First-principles data

Q: What does DFT (LDA) give for Hg2Ge (Fm-3m)?
A: The volume is 23.0 Å³ per atom.